Calculated properties

Task: estimate the HSE06 result for As1 Ru1 Se1 (space group P2_1/c).
Answer: theoretical minimum direct energy gap 1.60 eV

Q: What does r²SCAN give for Cu1 O4 Tc1 (space group Fd-3m)?
A: The magnetic moment is 0.00 μ_B/atom.

Task: estimate the PBE result for Li1 Os1 (001) (space group P4/nmm).
Answer: WF 2.66 eV

Q: What does r2SCAN+rVV10 give for wolframite-type InVO4 (space group P2/c)?
A: The heat of formation is -2.28 eV/atom.

Task: estimate the PBE result for the (111) surface of ThRuB2 (space group Pnma).
Answer: WF 3.26 eV

Task: estimate the r²SCAN result for Co1 Sc1 Sn1 (space group Pnma).
Answer: theoretical density 6.65 g/cm³, formation energy ΔEcp relative to the most competing phases 22 meV atom⁻¹, E_coh 4.46 eV/atom and N(EF) 0.32 per eV per atom

Task: estimate the r²SCAN result for Ga7 V3 Zn2 (space group P4/mmm).
Answer: heat of formation -0.18 eV/atom

Q: What does a learned potential, on a structure that the potential relaxed and DFT didn't give for Be15GeS16 (space group I-43m)?
A: The volume of the MLFF-optimized structure without DFT optimization is 14.86 A^3/atom, the ΔEf with both energy and relaxation from an ML potential instead of DFT is -1.171 eV/atom and the MLP-predicted formation energy with respect to competing phases for a structure relaxed by the MLP only, without DFT is 84 meV atom⁻¹.

Q: What does r²SCAN give for Br6 Cs2 La1 Na1 (space group I4/m)?
A: The theoretical energy gap is 4.53 eV.

Q: What does r²SCAN give for La1 Pt2 Si2 (112) (space group P4/nmm)?
A: The WF is 3.80 eV.

Task: estimate the HSE06 result for LaSF (space group P4/nmm).
Answer: theoretical minimum direct energy gap 2.41 eV
When it is measured, the optical gap is 3.0 eV (tetragonal, PbFCl type, diffuse reflectance).

Q: What does VASP (PBEsol) give for WS2 containing 10^20.27 Nb atoms/cm³, grown at 900 °C and anion richness 0.8 (0 = anion-poor, 1 = anion-rich)?
A: The log₁₀ of the valence-band hole concentration in cm⁻³ is 20.27 and the μ − μ_sat is -0.350 eV.